DFT results

Compound & Space group & Case & Theory & Remark & Result & experimental value \\
\hline
trigonal Sc2GeSb2Te7 & P-3m1 & bismuth incorporated on the tellurium sublattice (Bi_Te) (next to 3 Sc), 1 of 21 replaced & LDA & doubtful & M_tot per cell 0.000 μ_B; maximum site-projected spin moment 0.000 μ_B & - \\
orthorhombic Na2PbI4 & Cmmm & - & HSE06 & - & calculated maximum gap around the Fermi energy 3.598 eV; calculated highest occupied to lowest unoccupied eigenvalue gap 3.598 eV & - \\
wurtzite magnesium telluride & - & iridium incorporated on the magnesium sublattice (Ir_Mg), doped with 6.25% iridium & r2SCANh & - & calculated maximum gap around the Fermi energy 1.697 eV; calculated highest occupied to lowest unoccupied eigenvalue gap 1.697 eV; M_tot per cell 3 μ_B; maximum site-projected spin moment 1.763 μ_B & undoped MgTe (β, wurtzite, P63mc): band gap 3.49 eV (direct) \\
orthorhombic Fe2GeO5 (001) surface & Cmcm & 9.4 Å thin film & r2SCAN & - & mean distance to the closest neighbouring atom 1.857 Å; film thickness (nucleus to nucleus) 7.716 Å; shortest interatomic distance d_min 1.738 Å & - \\
Ti2Pd2Ag & - & thin film exposing the (100) face, about 15 Å thick, orientation given in the ordered crystal's axes, with nickel in place of the outermost palladium & PBEsol & - & net magnetization 0.05 μB per atom & - \\
NiCu & R-3m & (10-11) surface, 8.5 Å film & LDA & - & work function Φ 4.90 eV & - \\
monoclinic RbMgMnCl6 (100) surface & C2 & 9.8 Å thin film & HSE06 & - & mean distance to the closest neighbouring atom 2.409 Å; film thickness (nucleus to nucleus) 9.438 Å; shortest interatomic distance d_min 2.216 Å & - \\
monoclinic Li2NiO3 (010) surface & C2/m & 4.2 Å thin film & PBEsol+SOC & - & net magnetization 0.36 μB per atom & - \\
tetragonal Sc2HfIn (110) surface & P4/mmm & 9.2 Å thin film & PBEsol & - & surface energy σ 1.33 J/m^2 & - \\
tetragonal Cs2RuO2Cl4 (100) surface & I4/mmm & 7.2 Å thin film & HSE06 & - & electron affinity (EA) 4.35 eV & - \\
MgNbRuIr & F-43m & neutral Mg-on-Nb antisite, 32-atom cell & HSE06 & - & calculated highest occupied to lowest unoccupied eigenvalue gap 0.000 eV & - \\
tetragonal InGaAsSb & P4mm & germanium incorporated on the arsenic sublattice (Ge_As), 1 of 8 replaced & HSE06 & - & density of states within about 0.4 eV of the Fermi energy 0.313 states/eV per atom & - \\
tetragonal K4InBr5 & I4/m & - & vdW-DF2 & - & m_e* 0.54 mₑ & - \\
CoPt3 & - & thin film exposing the (111) face, around 11 angstroms thick, outermost cobalt swapped out for zinc & HSE06 & - & calculated E_gap 0.00 eV & - \\
Ag4Zn2Sn2S2Te5I & P1 & far pair & HSE06 & - & calculated highest occupied to lowest unoccupied eigenvalue gap 0.502 eV & - \\
cubic Laves phase NbCr2 & - & sodium incorporated on the chromium sublattice (Na_Cr), 1 of 16 replaced & PET-OMat-S (machine-learned potential) & - & substitutional energy 4.78 eV & - \\
hexagonal LaZnSi (11-20) surface & P-6m2 & 10.4 Å thin film & r2SCAN & - & surface energy σ 1.35 J/m^2 & - \\
tetragonal CuCd6InO8 & P-42m & zinc incorporated on the cadmium sublattice (Zn_Cd) (site 3 of 3), 1 of 12 replaced & HSE06 & - & density of states within about 0.4 eV of the Fermi energy 0.103 states/eV per atom; spin polarization near E_F -38.88 %; M_tot per cell 1.582 μ_B; maximum site-projected spin moment 0.711 μ_B & - \\
tetragonal BaBi4O6Br2 & I4/mmm & - & r2SCAN+D3(BJ) & doubtful & density of states within about 0.4 eV of the Fermi energy 0.134 states/eV per atom & - \\
V2Pd2C & R-3m & (10-11) surface, 4.9 Å film & r2SCAN & - & density of states within about 0.2 eV of the Fermi energy 0.899 states/eV per atom & - \\
Pt5Zn4Ga & P4/mmm & - & r2SCAN & - & density of states within about 0.2 eV of the Fermi energy 0.219 states/eV per atom & - \\
Pt4NiAg & P4/mmm & - & HSE06 & doubtful: it includes the strain energy of another functional's geometry & E_form -0.14 eV/atom & - \\
orthorhombic CdZnGeO4 & Cmcm & neutral oxygen vacancy (V_O) (4-fold site), 28-atom cell, μ_i = μ_i(pure element) & LDA & doubtful: it includes the strain energy of another functional's geometry & formation enthalpy 4.02 eV & - \\
tetragonal MgNb2Ir2 (100) surface & P4/mbm & 7.6 Å thin film & HSE06 & - & work function Φ 4.17 eV & - \\
rhombohedral Na2ScAgF6 & R3 & oxygen incorporated on the fluorine sublattice (O_F) (4-fold site), 1 of 24 replaced & r2SCAN & - & M_tot per cell 1 μ_B; maximum site-projected spin moment 0.437 μ_B & - \\
FeTeSe & P2/m & neutral Se vacancy, 24-atom cell, from the pure elements & MACE-MPA-0+D3(BJ) (machine-learned potential) & - & formation enthalpy 2.15 eV & - \\
CaPt2B2C & I4/mmm & - & r2SCAN+SOC & - & density of states within about 0.4 eV of the Fermi energy 0.160 states/eV per atom & - \\
tetragonal YSc2Pd3 & P4/mmm & - & HSE06 & doubtful: it includes the strain energy of another functional's geometry & E_form -1.04 eV/atom & - \\
tetragonal HfPdZn4 & P4/mmm & neutral zinc vacancy (V_Zn) (13-fold site), 24-atom cell, μ_i = μ_i(pure element) & r2SCAN+SOC & - & formation enthalpy 1.37 eV & - \\
tetragonal ScTiNi4Al2 & P4/mmm & - & LDA & - & density of states within about 0.4 eV of the Fermi energy 0.685 states/eV per atom & - \\
tetragonal La2Hf2O5Se2 (101) surface & I4/mmm & 4.0 Å thin film & HSE06 & - & calculated E_gap 3.32 eV & - \\
rhombohedral ordered AlP0.4Sb0.6 & R3m & neutral antimony vacancy (V_Sb) (site 1 of 3), periodic cell with 70 atoms & r2SCAN+D3(BJ)-ATM & doubtful: the moment doesn't fit the electron count, so bands are partly filled on this k-mesh & M_tot per cell 0.681 μ_B; maximum site-projected spin moment 0.067 μ_B & - \\